Calculated properties

r2SCAN ΔSCF predicts that a Zn(Al) center in wurtzite aluminium nitride (charge -1, atom: Al with 4 N at 1.84 to 1.91 Å, 3.1 Å from the defect) (remark: such values missed their lab check, which had only other elements) has an Al 2p BE shift vs. pristine crystal of -0.64 eV, an initial-state term of ΔE_B(Al 2p) (defective minus perfect crystal) of -0.63 eV and a final-state contribution to the Al 2p core-level shift relative to the perfect crystal of -0.01 eV. HSE06 ΔSCF on r2SCAN geometries predicts that the C(O)–H(i) pair in alpha-aluminium oxide (charge -1, atom: Al with 5 O at 1.87 to 2.09 Å and 1 C at 1.88 Å, 1.9 Å from the defect) (remark: such values missed their lab check, which had only other elements) has an Al 2p BE shift vs. pristine crystal of -1.57 eV.